Computed values

| compound | case | theory | remark | result |
|---|---|---|---|---|
| Rh(111) clean surface | reaction NMe2* → NMe* + CH3* (ligand's decomposition on a metal; following HNMe2 → NMe2* + H), 0.99 nm² cell | transition-state theory on r2SCAN+rVV10 | not checked against measurements; r2SCAN+rVV10's magnetism here may be an artefact | log10 of the rate constant of crossing the barrier in s⁻¹ (100 °C) -7.7; log10 of the rate constant of crossing the barrier in s⁻¹ (200 °C) -3.2; log10 of the rate constant of crossing the barrier in s⁻¹ (300 °C) -0.3; log10 of the rate constant of crossing the barrier in s⁻¹ (400 °C) 1.7 |
| otherwise clean Si0.5Ge0.5(001)-(2×1) strained to the Si lattice constant (−2.0%) | reaction SiH2* → SiH* + H* (decomposition of an adsorbed fragment; the group's H moves to a surface Si atom that is two bonds from its site) bridging the two atoms of one dimer (Si and Si), 2.36 nm² cell | transition-state theory on r2SCAN+rVV10 | this method missed its lab check on barriers; one random arrangement of the alloy; the path was followed in a higher electronic state | log10 of the rate constant of crossing the barrier in s⁻¹ (400 °C) 5.6; log10 of the rate constant of crossing the barrier in s⁻¹ (600 °C) 7.3; log10 of the rate constant of crossing the barrier in s⁻¹ (800 °C) 8.3; log10 of the rate constant of crossing the barrier in s⁻¹ (1000 °C) 9.1 |
| β-Si3N4(0001) (NH2: 6.0/nm², NH: 6.0/nm²) | reaction N-SiH(NH2)(NMe2)* + NH3 → N-SiH(NH2)2* + HNMe2 (co-reactant's ligand exchange; following N-H* + SiH(NMe2)3 → N-SiH(NMe2)2* + HNMe2 and then N-SiH(NMe2)2* + NH3 → N-SiH(NH2)(NMe2)* + HNMe2; the grafted Si is bonded to one NH of the surface), 1.50 nm² cell | transition-state theory on r2SCAN+rVV10 | this method missed its lab check on barriers | log10 of the rate constant of crossing the barrier in s⁻¹ (from the adsorbed state, 300 °C) -0.4; log10 of the rate constant of crossing the barrier in s⁻¹ (from the adsorbed state, 400 °C) 1.3 |
| GaAs(110), with one OH on each top Ga and one H on each top As | etch step *Ga + *OH + HF(g) + NH3(g) → *Ga-F + H2O(g) + NH3(g) (HF turning OH into H2O, with NH3 as the proton's relay), 1.35 nm² cell | transition-state theory on ωB97M-V//r2SCAN+rVV10 | not checked against measurements; a lower path may exist; the products lie above the transition state; the surface is metastable, as it has a lower form | log10 of the rate constant of crossing the barrier in s⁻¹ (from the adsorbed state, 25 °C) 8.2; log10 of the rate constant of crossing the barrier in s⁻¹ (from the adsorbed state, 250 °C) 9.8; log10 of the rate constant of crossing the barrier in s⁻¹ (from the adsorbed state, 600 °C) 10.6 |
| Pt(111) clean surface | reaction W(CO)5* → W(CO)4* + CO* (further dissociation; following W(CO)6 → W(CO)5* + CO*; the grafted W is bonded to four Pt of the surface), 1.07 nm² cell | transition-state theory on rev-vdW-DF2//r2SCAN+rVV10 | not checked against measurements; its electronic state is in doubt | log10 of the rate constant of crossing the barrier in s⁻¹ (100 °C) 9.8; log10 of the rate constant of crossing the barrier in s⁻¹ (200 °C) 10.5; log10 of the rate constant of crossing the barrier in s⁻¹ (300 °C) 10.9; log10 of the rate constant of crossing the barrier in s⁻¹ (400 °C) 11.2 |
| α-cristobalite SiO2(101) surface with 4.9 single silanol groups/nm² | reaction O-Sn(tBu)(NMe2)2* + NH3 → O-Sn(tBu)(NH2)(NMe2)* + HNMe2 (co-reactant's ligand exchange; following O-H* + Sn(tBu)(NMe2)3 → O-Sn(tBu)(NMe2)2* + HNMe2; the grafted Sn is bonded to one O of the surface), 1.63 nm² cell | transition-state theory on HSE06-D3(BJ)//r2SCAN+rVV10 with a CCSD(T) cluster correction | r2SCAN+rVV10 missed its lab check on barriers; a lower path may exist | log10 of the rate constant of crossing the barrier in s⁻¹ (from the adsorbed state, 300 °C) 2.9; log10 of the rate constant of crossing the barrier in s⁻¹ (from the adsorbed state, 400 °C) 4.2 |
| Ge(001)-(2×1):H surface, apart from the reacting sites | reaction CH2CH(CH3)2* → H* + CH2C(CH3)2(g) (β-hydride elimination; the group's β H atom goes to the Ge atom that bore the alkyl) at the two atoms of one dimer (Ge-CH2CH(CH3)2 and Ge-H), 2.56 nm² cell | transition-state theory on RPBE//r2SCAN+rVV10 | not checked against measurements | log10 of the rate constant of crossing the barrier in s⁻¹ (300 °C) -8.6; log10 of the rate constant of crossing the barrier in s⁻¹ (400 °C) -5.2; log10 of the rate constant of crossing the barrier in s⁻¹ (500 °C) -2.7 |
| hydroxylated α-Al2O3(0001), with 15.3 bridging OH per nm² | reaction O-H* + (O)2Ti(OiPr)2* → (O)3Ti(OiPr)* + iPrOH (later ligand exchange; following O-H* + Ti(OiPr)4 → O-Ti(OiPr)3* + iPrOH and then O-H* + O-Ti(OiPr)3* → (O)2Ti(OiPr)2* + iPrOH; the grafted Ti is bonded to two O and one OH of the surface), 1.37 nm² cell | transition-state theory on rev-vdW-DF2//r2SCAN+rVV10 | r2SCAN+rVV10 missed its lab check on barriers; the products lie above the transition state | log10 of the rate constant of crossing the barrier in s⁻¹ (from the start of the path, 100 °C) 9.6; log10 of the rate constant of crossing the barrier in s⁻¹ (from the start of the path, 200 °C) 10.3; log10 of the rate constant of crossing the barrier in s⁻¹ (from the start of the path, 300 °C) 10.7; log10 of the rate constant of crossing the barrier in s⁻¹ (from the start of the path, 400 °C) 11.0 |
| clean Si(111)-2×2 with adatoms | reaction Si2Cl6(g) → Si2Cl5* + Cl* (dissociative adsorption; Si2Cl5 goes to the Si rest atom and Cl to the Si adatom) at an adatom and the nearest rest atom (bare Si and bare Si), 1.54 nm² cell | transition-state theory on r2SCAN+rVV10 | this method missed its lab check on barriers | log10 of the rate constant of crossing the barrier in s⁻¹ (from the adsorbed state, 800 °C) 10.7; log10 of the rate constant of crossing the barrier in s⁻¹ (from the adsorbed state, 1000 °C) 10.9 |
| bare TiN(100) | reaction CoCp2 → Co(C5H5)* + C5H5* (dissociative adsorption), 1.16 nm² cell | transition-state theory on rev-vdW-DF2//r2SCAN+rVV10 | r2SCAN+rVV10 missed its lab check on barriers; its electronic state is in doubt | log10 of the rate constant of crossing the barrier in s⁻¹ (from the adsorbed state, 100 °C) 1.5; log10 of the rate constant of crossing the barrier in s⁻¹ (from the adsorbed state, 200 °C) 3.9; log10 of the rate constant of crossing the barrier in s⁻¹ (from the adsorbed state, 300 °C) 5.5; log10 of the rate constant of crossing the barrier in s⁻¹ (from the adsorbed state, 400 °C) 6.6 |
| hydroxylated m-HfO2(-111) with 2.3 terminal and 2.3 bridging OH per nm² | reaction O-H* + BH3 → O-BH2* + H2 (first ligand exchange), 1.31 nm² cell | transition-state theory on r2SCAN+rVV10 | this method missed its lab check on barriers; other bonds change too | log10 of the rate constant of crossing the barrier in s⁻¹ (from the adsorbed state, 100 °C) 4.3; log10 of the rate constant of crossing the barrier in s⁻¹ (from the adsorbed state, 200 °C) 6.4; log10 of the rate constant of crossing the barrier in s⁻¹ (from the adsorbed state, 300 °C) 7.7; log10 of the rate constant of crossing the barrier in s⁻¹ (from the adsorbed state, 400 °C) 8.7 |
| bare InP(110) | reaction WF6 → WF5* + F* (dissociative adsorption), 1.47 nm² cell | transition-state theory on HSE06-D3(BJ)//r2SCAN+rVV10 | r2SCAN+rVV10 missed its lab check on barriers | log10 of the rate constant of crossing the barrier in s⁻¹ (from the adsorbed state, 300 °C) 6.1; log10 of the rate constant of crossing the barrier in s⁻¹ (from the adsorbed state, 400 °C) 7.1 |
| (111) facet of CaF2 | ligand transfer F* + Sn(acac)2 → acac* + SnF(acac), which hands acac to a top Ca atom (originally bonded to 7 F), 1.52 nm² cell | transition-state theory on ωB97M-V//r2SCAN+rVV10 | r2SCAN+rVV10 missed its lab check on barriers; a higher saddle may lie on the way; a lower path may exist; the products lie above the transition state | log10 of the rate constant of crossing the barrier in s⁻¹ (from the adsorbed state, 150 °C) 2.8; log10 of the rate constant of crossing the barrier in s⁻¹ (from the adsorbed state, 250 °C) 4.7; log10 of the rate constant of crossing the barrier in s⁻¹ (from the adsorbed state, 350 °C) 5.9 |
| hydroxylated TiO2 (anatase) (001), 4.7 terminal OH/nm^2 | reaction O-H* + Si2Cl6 → O-Si(SiCl3)Cl2* + HCl (first ligand exchange; SiCl3 = trichlorosilyl), 1.28 nm² cell | transition-state theory on r2SCAN+rVV10 | this method missed its lab check on barriers; other bonds change too; the saddle may be that of another motion | log10 of the rate constant of crossing the barrier in s⁻¹ (from an intermediate, 300 °C) 8.3; log10 of the rate constant of crossing the barrier in s⁻¹ (from an intermediate, 400 °C) 9.0 |
| H-covered AlN(0001) | reaction H* + H* → H2(g) (recombinative desorption) at two neighbouring top atoms (Al-H and Al-H), H on three top atoms in four, 1.00 nm² cell | transition-state theory on rev-vdW-DF2//r2SCAN+rVV10 | r2SCAN+rVV10 missed its lab check on barriers; a higher saddle may lie on the way; the products lie above the transition state | log10 of the rate constant of crossing the barrier in s⁻¹ (1100 °C) 5.6; log10 of the rate constant of crossing the barrier in s⁻¹ (1350 °C) 6.8; log10 of the rate constant of crossing the barrier in s⁻¹ (1600 °C) 7.7 |
| otherwise H-covered 3C-SiC(001)-2×1 | reaction NH2* → NH* + H* (decomposition of an adsorbed fragment; the group's H moves to a surface Si atom that is bonded to its site) at the two atoms of one dimer (Si-NH2 and bare Si), 1.52 nm² cell | transition-state theory on RPBE//r2SCAN+rVV10 | r2SCAN+rVV10 missed its lab check on barriers; the reference surface relaxed to a lower form | log10 of the rate constant of crossing the barrier in s⁻¹ (1100 °C) 5.7; log10 of the rate constant of crossing the barrier in s⁻¹ (1350 °C) 7.0; log10 of the rate constant of crossing the barrier in s⁻¹ (1600 °C) 7.9 |
| GaN (0001) slab carrying 0.75 F per top Ga | ligand transfer F* + SiCl4 → Cl* + SiFCl3, which hands Cl to a top Ga atom (originally bonded to 3 N and 3 F), 1.40 nm² cell | transition-state theory on HSE06-D3(BJ)//r2SCAN+rVV10 | r2SCAN+rVV10 missed its lab check on barriers; a higher saddle may lie on the way; a lower path may exist; other bonds change too; the polar slab has an unscreened field | log10 of the rate constant of crossing the barrier in s⁻¹ (from the adsorbed state, 150 °C) 9.4; log10 of the rate constant of crossing the barrier in s⁻¹ (from the adsorbed state, 250 °C) 9.9; log10 of the rate constant of crossing the barrier in s⁻¹ (from the adsorbed state, 350 °C) 10.1 |